First-principles data

monoclinic BeSnAsP (space group Cc, #9) / r2SCAN / stiffness matrix element C46: 0.2 GPa
K2PuO4 (space group I4/mmm) / r2SCAN / electron density-of-states effective mass: 9.4 m_e / effective density of states at the conduction band edge at room temperature: 7.2e+20 per cm³ / splitting between the lowest CB and the next like-spin CB: 0.00 eV / hole effective mass: 11 m_e / density of states effective mass of holes: 13 m_e / Nv at room temperature: 1.1e+21 per cm³
monoclinic Sr2Ca3LaTe6 (space group C2/m, #12) / r²SCAN+rVV10 / average QTAIM atomic volume of Sr: 20.1 Å^3 / average QTAIM atomic volume of Ca: 14.9 Å^3 / average QTAIM atomic volume of La: 24.9 Å^3 / average QTAIM atomic volume of Te: 49.1 Å^3
orthorhombic Fe2Al (space group Pnma, #62) / r2SCAN / zz component of the Al electric-field-gradient tensor in its principal axis system: -0.85 ×10²¹ V/m² / η of the EFG at Al: 0.35 / Al NQCC (absolute value): 3.00 MHz / highest pure quadrupole resonance frequency of aluminum: 0.879 MHz
tetragonal TbRhSi3 (space group I4mm, #107) / r2SCAN / average QTAIM atomic volume of Tb: 16.5 Å^3 / average QTAIM atomic volume of Rh: 21.5 Å^3 / average QTAIM atomic volume of Si: 15.5 Å^3
orthorhombic MnB4O7 (space group Cmcm, #63) / r²SCAN+U / stiffness matrix element C11: 426 GPa / stiffness matrix element C12: 158 GPa / stiffness matrix element C13: 129 GPa / stiffness matrix element C22: 353 GPa / stiffness matrix element C23: 128 GPa / stiffness matrix element C33: 396 GPa
NaNbO3 (space group Pm-3m) / r2SCAN / energy separation between the two highest valence bands: 0.00 eV
orthorhombic CaNi2AsN (space group Cmcm, #63) / r2SCAN / zz component of the N electric-field-gradient tensor in its principal axis system: -1.31 ×10²¹ V/m² / η of the EFG at N: 0.80 / N NQCC (absolute value): 0.650 MHz / highest pure quadrupole resonance frequency of nitrogen: 0.618 MHz